Crystal, Symmetry, System, Functional, Remark, Result, measured
Mg₈Cu₂AgIn₃, P4/mmm, pair: In Mg, "a learned potential, in random cells that it relaxed and DFT didn't", -, "MLIP ordering energy (MLIP-relaxed cells, no DFT relaxation) 25 meV/atom", -
Lu₄C₃, I4̄3d, carriers: electrons, HSE, -, "HSE06 electron effective mass along the lightest direction 0.30 m_0; HSE06 electron effective mass along the heaviest direction 0.30 m_0; assured m*_DOS,e (HSE06) 0.69 m_0; HSE06 conduction-band complexity factor 3.5; assured HSE06 conduction-band complexity factor 3.5; smallest HSE06-calculated vertical energy difference between the electron band and the next band near the CB edge 0.00 eV", -
Li₇Si₂B₁₈, Amm2, -, r²SCAN, -, formation energy from the elements -0.2 eV atom⁻¹, -
AgGaSi₂P₄, Pc, -, r²SCAN+rVV10, -, magnetic moment per atom 0.0 μ_B/atom, -
chalcopyrite ZnGeAs₂, -, temperature: 300, r²SCAN, -, phonon thermal conductivity along the c axis at 300 K from r2SCAN Boltzmann transport calculations 20.21 W/mK; r2SCAN gain in phonon thermal conductivity at 300 K with all elements monoisotopic 3.1 %, thermal conductivity = 0.11 W/(cm K) (300 K)
Pt2TiO6, P42/mnm, (210) surface, r²SCAN+U, may be polar, specific surface energy 1.8 J/m2, -
La₂Rh₅PtB₄, Pmmm, spin-orbit: if heavy, "Eliashberg theory (on r²SCAN's linear response, with PBEsol's spin-orbit correction)", -, "clean-limit coherence length (r2SCAN, with any SOC correction) 357 nm; relative width of the superconducting gap distribution on the Fermi surface in r2SCAN, with any spin-orbit coupling correction 94 %; product λ⟨ω²⟩ of EPC constant and mean square phonon frequency in r2SCAN, with any SOC correction 347 meV²", -
PbDyBi3Si3O13, P-3, -, r²SCAN, 4f moments left out, magnetic moment per atom 0.0 μ_B/atom, -
LaSb₃Te₇Se₂, R3m, -, "an independent-particle absorption spectrum (r²SCAN, shifted to HSE06's gap)", "by direct transitions alone, 0.12 eV above the indirect gap", absorption onset (α = 1 μm⁻¹) 0.57 eV, -
Ca5In2P6, Pbam, -, r²SCAN, -, formation energy from the elements -1.1 eV atom⁻¹, -
NaGa3(N3)N3, Pmn21, -, r²SCAN, -, mass per unit volume 4.38 g cm⁻³; energy above the lowest-energy combination of other phases 117 meV/atom; cohesive energy (E_coh) 4.16 eV atom⁻¹, -
Ag₃Cu₃Ta₂Te₈, R3m, "temperature: 600, bands: hse06, carriers: electrons, doping: 19", "AMSET without the carriers' screening of phonons (r²SCAN's bands fitted to HSE06's, with spin-orbit coupling)", -, relative contribution of polar optical phonons to electron scattering in the pure crystal at 600 K 71 %; polar optical phonon scattering rate of electrons in the pure crystal at 600 K 48.6 per ps; AMSET-predicted Seebeck coefficient α at 600 K for 10¹⁹ cm⁻³ electron doping -478 μV/K, -
Ra₃GaN₃, P6₃/m, temperature: 300, Boltzmann equation in r²SCAN, without scattering by electrons, "average lattice thermal conductivity at 300 K (r2SCAN) 1.85 W/mK; lowest principal lattice thermal conductivity at 300 K from the phonon Boltzmann equation with r2SCAN force constants 1.35 W/mK; lattice thermal conductivity anisotropy ratio κ_max/κ_min at 300 K (BTE, r2SCAN) 2.09", -
Sr₂NbO₄, I4/mmm, -, GGA-PBEsol, the magnetic order is undecided, maximum local magnetic moment 0.12 μB; Js 0.00 T; magnitude of the spin polarization at the Fermi level 0.00 %; energetic preference for ferromagnetism over the lowest-lying alternative ordering -1 meV per magnetic atom, -
(1 1 0)-oriented RbLu₇Ga₆Si₂O₂₄ surface, C2, -, r²SCAN, may be polar, specific surface energy 1.0 J/m2, -
Bi₂O₂Te, I4/mmm, -, HSE, -, calculated minimum direct band gap 1.66 eV, -